Computed values

Q: What does HSE06 hybrid DFT give for a silicon vacancy paired with substitutional phosphorus on the silicon site in alpha-quartz SiO2 (charge 0, spin 1/2, about C1 symmetry, nucleus: O with 1 O at 1.33 Å and 1 Si at 1.69 Å, part of the defect, 1.33 Å from the atom with the most spin)?
A: The isotropic part of the ¹⁷O hyperfine tensor is -25.4 MHz, the anisotropic ¹⁷O hyperfine coupling constant b (A∥ = a + 2b) is -48.9 MHz, the C_Q(¹⁷O) is -12.9 MHz, the η_Q is 0.22, the integrated spin magnetization in the atom's Voronoi volume is 0.257 electrons and the s contribution to the site's PAW-sphere spin magnetisation is 0.004 electrons.

Q: What does transition-state theory on r²SCAN+rVV10 give for H2 adsorbed on a full inhibitor layer of (diethylamino)trimethylsilane (bound by SiMe3(NEt2) + H* → SiC3H9* + C4H11N; 2.7 per nm²) on amorphous Al2O3 surface bearing 7.2 OH groups per nm² (1.11 nm² surface unit cell, gas-phase pressure of 10 Pa) (remark: this method missed its lab check on layers' densities and losses; one patch of a glass that a learned potential made; the slab has a lower form)?
A: The log₁₀ of the equilibrium fractional surface coverage of the undissociated molecule at 250 °C, reactions excluded is -8.0.

Q: What does r²SCAN+rVV10 on rescaled r²SCAN geometries give for one S atom captured by the Al monovacancy in CoAl [Pm-3m] (8 Co and 6 Al around the sulfur atom) (remark: not checked against measurements; run without spin, though r2SCAN would give the crystal moments; the small cell strains the interstitial, raising its energy)?
A: The binding energy E_b between the vacancy and the S interstitial (zero-point vibrations omitted, positive if binding is favourable) is 6.07 eV and the trapping energy of interstitial sulfur at the vacancy (positive if trapping is favourable, including r2SCAN zero-point energy) is 6.12 eV.

Q: What does PBE0-D3(BJ)/SMD//B3LYP-D4 with 12 explicit outer waters give for [Cu(H2O)6]²⁺ + N2H4 ⇌ [Cu(N2H4)(H2O)5]²⁺ + H2O in water (ligand, in any protonation state: hydrazine) (remark: the same calculation in ωB97M-V/SMD missed its lab check; the method's mean absolute error on like measurements is 2.2 log units)?
A: The common logarithm of the equilibrium binding constant at 25 °C is 5.8.

Q: What does ωB97M-V/SMD//B3LYP-D4 give for the aqueous cleavage of the Si-Si bond of SiH2-SiH2 in the ring SiH2(SiH2)4 (a cluster model of amorphous silicon) by HF2⁻ (3 further explicit waters, etchant at 1 mol/L, an alternative to the lowest path found, associative path) (remark: this method missed its lab check; rough, as a constrained structure stands in for a saddle)?
A: The Δ‡G at 25 °C (greatest increase from the reactants or any preceding local minimum) is 80.3 kJ/mol.

Task: estimate the r2SCAN meta-GGA result for an In atom (bonded to 6 O; 2.64 Å from the defect) at an O vacancy holding two H (charge +2; as one H on metal and a hydroxyl; the missing O was bonded to 2 In, 1 Ga and 1 Zn; nearest metals Ga at 1.7 Å, Zn at 2.0 Å, In at 2.6 Å, In at 2.9 Å and Ga at 3.1 Å) in amorphous InGaZnO4 of low density (5.53 g/cm³) (remark: not checked against measurements; a learned potential made the glass; without the cell's charged background, about 0.2 eV higher per unit of positive charge; with the core hole its sign may differ).
Answer: initial-state indium 1s core-electron binding energy minus its mean value in the film without defects 0.26 eV and ΔE_B(In 1s, initial state) with respect to the same site in the defect-free cell 0.12 eV

Task: estimate the scalar-relativistic r²SCAN result for an isolated Ne⁰–In⁰ atom pair (stationary Ne atom bombarded by In at the stated lab energy, classical treatment, repulsive wall only, lowest state found) (remark: not checked against measurements).
Answer: nuclear contribution to the stopping cross section at 669 eV 588 eV Å², nuclear contribution to the stopping cross section at 2007 eV 1040 eV Å², nuclear contribution to the stopping cross section at 6690 eV 1690 eV Å² and nuclear contribution to the stopping cross section at 20069 eV 2380 eV Å²

Q: What does B3LYP-D4/C-PCM give for the fifth intermediate in the aqueous cleavage of the Si-N bond of Si(NH2)2F-NH2 (a cluster model of silicon nitride) by HF with H3O⁺ (3 further explicit waters, etchant at 1 mol/L, its parts already together, associative path; at this point: adduct)?
A: The distance between the central Si and the leaving N is 1.929 Å, the interatomic distance between Si and O in the new bond is 1.723 Å and the entering group–reaction centre–leaving group bond angle is 92 degrees.

Task: estimate the r²SCAN on r²SCAN+rVV10 geometries result for a slab model of the orthorhombic Pca21 HfO2 (001) surface (free-standing, 6 cation layers) (polar axis along c, 1×2 supercell (52 Å²) with 2 OH⁻ adsorbed on the positive surface and 2 H⁺ on the negative surface, 2 La substituting for Hf and 1 oxygen vacancy, dopants in the outermost cation layer of the negative polar surface) (remark: the same calculation in r2SCAN+rVV10 missed its lab check; includes a lasting rearrangement of the host; the doped film is only metastable with the dopants in the middle).
Answer: energy of segregation from the slab's innermost layers (negative when energetically favourable) -1.027 eV per La

Q: What does r²SCAN+rVV10 give for tetragonal (P42/nmc) ZrO2 with In on 6.25% of the cation sites and compensating vacancies on 1.56% of the O sites (clamped to the polar phase's (111) plane at -2% biaxial strain, in its own lowest orientation, one quasi-random Zr30In2O63 cell)?
A: The In effective coordination number is 6.2, the average bond length of In is 2.195 Å, the Zr effective coordination number is 6.6, the average bond length of Zr is 2.147 Å, the O effective coordination number is 3.3 and the average bond length of O is 2.149 Å.

Task: estimate the ωB97M-V//ωB97X-D3(BJ) result for the gas-phase dissociative electron attachment e⁻ + EtCOOH → CH3CH2CO + OH⁻ (parent molecule: propionic acid) (remark: not checked against measurements).
Answer: thermochemical threshold at 0 K 2.96 eV

Q: What does RPBE ΔSCF on r²SCAN+rVV10 geometries give for a Cl atom (bonded to Hf, and to Ru of the surface; one of 2 alike) of intact adsorbed HfCl4 on O(2×2)/Ru(0001) surface with hcp-site O at 1/4 ML coverage (adsorbed at a surface density of 0.99 × 10¹⁴ per cm²) (remark: not checked against measurements)?
A: The Cl 2p3/2 CLS vs. Hf-bonded Cl in gas-phase HfCl4 (WF of the adsorbate-free surface added) is -2.38 eV.

Task: estimate the ωB97X-D3(BJ) result for the gas-phase oxidative addition Cu(hfac) + SiH4 → CuH(SiH3)(hfac) (hfac: hexafluoroacetylacetonate).
Answer: Cu Hirshfeld charge (first reactant) 0.47 e, R_Si–H (reacting bond in reactant 2) 1.48 Å, Si-H Mayer BO (reacting bond, reactant 2) 0.96 and Hirshfeld charge at the Si center of the second reactant 0.29 e

Q: What does r²SCAN-D4//ωB97X-D3(BJ) give for the gas-phase DEA channel SiF3(NiPr2) + e⁻ → SiF3⁻ + NiPr2 (remark: not checked against measurements)?
A: The thermochemical threshold at 0 K is 2.00 eV.

Q: What does HSE06 (partly with r²SCAN force constants) + T-matrix and Boltzmann transport give for Sb on Al's site in zinc-blende AlP [F-43m] (neutral, 1e20 defects/cm³) (remark: the same calculation in r2SCAN missed its lab check; from a small supercell, whose images affect the defect strongly; rough, as an atom is too loosely held to be harmonic; the force constants are rough)?
A: The reduction in lattice thermal conductivity at room temperature is 74 % and the additional thermal resistivity at room temperature is 26 m K/kW.

Q: What does ωB97X-D3(BJ) give for gaseous Y(tBu)Cl2 (name: (tert-butyl)dichloroyttrium)?
A: The central atom–ligand distance d(Y–C) is 2.280 Å, the central atom–ligand distance d(Y–Cl) is 2.465 Å, the θ_C-Y-Cl is 115 degrees and the Cl-Y-Cl bond angle is 129 degrees.

Task: estimate the r²SCAN-D4//ωB97X-D3(BJ) result for gaseous LuI2 (name: lutetium diiodide) (remark: not checked against measurements; probably a little low, as the bonds to iodine come out too short).
Answer: vertical electron affinity 1.46 eV and vertical photodetachment energy of the anion 1.70 eV

Task: estimate the LAK result for Hf5Ir3 [P63/mcm] (r2SCAN structure).
Answer: ρλ along the a axis at constant λ 29.6 ×10⁻¹⁶ Ω m², ρλ along the c axis at constant λ 13.4 ×10⁻¹⁶ Ω m² and constant-mean-free-path ρλ (harmonic mean over the three principal axes) 21.2 ×10⁻¹⁶ Ω m²

Q: What does r²SCAN+rVV10 give for a slab model of the monoclinic ZrO2 (100) surface (P21/c, free-standing, 6 cation layers) (clean film held at +3% biaxial lattice strain) (remark: not checked against measurements)?
A: The d_1,2 (cation layers numbered from the surface, mean of both surfaces) is 2.149 Å, the d_2,3 (cation layers numbered from the surface, mean of both surfaces) is 2.756 Å and the d_3,4 (cation layers numbered from the surface, mean of both surfaces) is 2.195 Å.

Task: estimate the binary-encounter-Bethe (BEB) theory on Hartree-Fock orbitals with an ωB97M-V threshold result for gaseous Si2H3 (name: disilenyl radical) (remark: not checked against measurements).
Answer: total electron impact ionisation cross-section at 10 eV 0.560 Å², total electron impact ionisation cross-section at 12 eV 1.53 Å², total electron impact ionisation cross-section at 15 eV 3.12 Å², total electron impact ionisation cross-section at 20 eV 5.31 Å², total electron impact ionisation cross-section at 30 eV 7.88 Å² and total electron impact ionisation cross-section at 50 eV 9.03 Å²

Q: What does ωB97M-V//ωB97X-D3(BJ) give for the gas-phase dissociation GeH2(iBu)⁻ → GeH2 + iBu⁻ (remark: not checked against measurements)?
A: The ΔE_diss(0 K) is 3.45 eV.

Task: estimate the r²SCAN+rVV10 on rescaled rev-vdW-DF2 geometries result for Si-terminated C49-TiSi2(021) with one Ti atom 1.3 Å below the surface replaced by P (axes a < c < b, P relaxes off the site) (remark: the same calculation in rev-vdW-DF2 missed its lab check on pure metals; the real surface would probably be partly covered by its own adatoms; metastable, as the impurity lies lower away from the site; reference state: metastable, as a structure with a displaced host atom lies over 1 eV lower).
Answer: E_segr from a like site at 4.5 Å depth to this site (negative if exothermic) -2.40 eV

Task: estimate the RPBE//r²SCAN+rVV10 result for Al(111) slab, initially bare, with H surface coverage of 4.8 atoms per square nanometre (surface area of 0.83 nm² per cell) (remark: a rebuilt layer, which a real surface needn't reach; r2SCAN+rVV10 missed its lab check on level shifts).
Answer: work function 4.23 eV and shift in work function (ΔΦ) caused by the surface modification 0.21 eV

Q: What does HSE06 on r²SCAN geometries give for a Ga atom (neighbours O at 1.82, 1.82 and 1.83 Å; H at 1.69 Å; nearest metal Zn at 2.97 Å; 1.69 Å from the defect) at an O vacancy holding one H (charge +1; as H on metal; the missing O was bonded to 2 In, 1 Ga and 1 Zn; nearest metals Ga at 1.7 Å, In at 2.1 Å, In at 2.6 Å, Zn at 2.6 Å and Ga at 3.7 Å) in a-InGaZnO (In:Ga:Zn = 1:3:2) (remark: such values missed their lab check; a learned potential made the glass)?
A: The ⁷¹Ga quadrupole coupling constant (C_Q) is 18.8 MHz and the asymmetry parameter η of the electric field gradient tensor is 0.27.